{"compound": "C3H9ClSi", "space_group": "P2_1/m, #11", "method": "HSE06+BSE", "E_B of the lowest-lying direct exciton [eV]": 1.552, "lowest dipole-allowed exciton energy [eV]": 6.099, "refractive index at 589 nm including excitonic effects": 1.669}
{"compound": "BF2", "space_group": "P2_1/c, #14", "system": "pressure: 0.5 GPa", "method": "HSE06+BSE", "E_B of the lowest-lying direct exciton [eV]": 3.441, "lowest dipole-allowed exciton energy [eV]": 3.385, "refractive index at 589 nm including excitonic effects": 1.494}
{"compound": "CaLa2TiO6", "space_group": "R-3", "system": "on the lattice of CaLa2ZrO6", "method": "HSE06+BSE", "remark": "doubtful", "E_B of the lowest-lying direct exciton [eV]": 0.893, "lowest dipole-allowed exciton energy [eV]": 4.174, "onset of the high-absorption region (α ≥ 10/μm) [eV]": 4.082, "optical reflectivity at a wavelength of 589 nm [%]": 14.41, "n at 589 nm": 2.224}
{"compound": "LaAlF6", "space_group": "Fm-3m, #225", "system": "uniaxial strain ε = -1% along [110]", "method": "HSE06+BSE", "remark": "doubtful", "E_B of the lowest-lying direct exciton [eV]": 2.870, "lowest dipole-allowed exciton energy [eV]": 6.571, "refractive index at 589 nm including excitonic effects": 1.418}